DFT results

| compound | space group | case | method | remark | result | measured |
|---|---|---|---|---|---|---|
| RbKZnGe | Amm2 | Sr-for-K substitution (Sr_K), substitution level 1/8 | HSE06 | - | computed widest gap near the Fermi level 0.338 eV; net spin moment of the cell 1 μB; largest spin moment on one atom 0.047 μB | - |
| CaTi2O4-type MgAl2O4 | - | Ag-for-Mg substitution (Ag_Mg), substitution level 1/10 | r²SCAN+D3(BJ)-ATM | - | computed widest gap near the Fermi level 4.233 eV; computed gap between filled and empty levels 1.022 eV | - |
| delafossite CuAlO2 | R-3m | In-for-Cu substitution (In_Cu), substitution level 1/7 | optB86b-vdW | - | computed widest gap near the Fermi level 0.938 eV; computed gap between filled and empty levels 0.938 eV | - |
| Cs4TlCl5 | I4 | neutral Tl interstitial, 40-atom cell | CAM-B3LYP | doubtful | computed widest gap near the Fermi level 3.689 eV | - |
| CaSiN2 | I-42d | neutral Si vacancy (V_Si), simulation box of 64 atoms | PBEsol | - | computed widest gap near the Fermi level 2.842 eV; computed gap between filled and empty levels 0.086 eV | undoped CaSiN2 (orthorhombic, Pbca): optical gap = 4.16 eV (powder, diffuse reflection spectrum) |
| cubic CaSiO3 perovskite | Pm-3m | - | TPSSh | - | computed widest gap near the Fermi level 5.329 eV; computed gap between filled and empty levels 5.329 eV | - |
| In2AlP3 | C222 | neutral Al on the In site (Al_In) (site 2 of 3), simulation box of 48 atoms | DD-r²SCANH | - | computed widest gap near the Fermi level 2.521 eV; computed gap between filled and empty levels 2.521 eV | - |
| LiH3NI | P21 | neutral Ar in an interstitial position (Ar_i), simulation box of 48 atoms | HSE06+D3(BJ) | - | computed widest gap near the Fermi level 5.113 eV; computed gap between filled and empty levels 5.113 eV | - |
| MgZn2Se2Te | Imm2 | - | DD-RSH-CAM | - | computed widest gap near the Fermi level 2.591 eV; computed gap between filled and empty levels 2.591 eV | - |
| Pb2PdCl6 | P21/c | Br-for-Cl substitution (Br_Cl) (site 3 of 3), Br doping level: 8.33% | GW (G0W0 from PBE) | - | computed widest gap near the Fermi level 2.984 eV; computed gap between filled and empty levels 2.984 eV | - |
| ε-In2S3 | - | Ge-for-S substitution (Ge_S), substitution level 1/18 | vdW-DF-C09 | - | computed widest gap near the Fermi level 0.271 eV | undoped In2S3 (β, I41/amd): band gap = 2.0 eV |
| NaLa2NbO6 | R3 | neutral La vacancy (V_La) (site 2 of 2), simulation box of 30 atoms | DD-r²SCANH | doubtful | computed widest gap near the Fermi level 3.006 eV | - |
| Ga2MnWO8 | Cmmm | - | LDA | - | computed widest gap near the Fermi level 0.226 eV; computed gap between filled and empty levels 0.226 eV | - |
| In5Ga3P6Sb2 | Fmm2 | Mg substituting for In (next to 4 P), 1 in 10 | HSE06 | - | computed widest gap near the Fermi level 1.152 eV; computed gap between filled and empty levels 0.000 eV | - |
| ZrTi3Se8 | - | 2D sheet | HISS | doubtful | computed widest gap near the Fermi level 0.741 eV | - |
| Rb2CaBr4 | C2/m | Se-for-Br substitution (Se_Br) (next to 2 Ca), substitution level 1/20 | r²SCANh | - | computed widest gap near the Fermi level 2.911 eV; computed gap between filled and empty levels 2.004 eV; net spin moment of the cell 1 μB; largest spin moment on one atom 0.515 μB | - |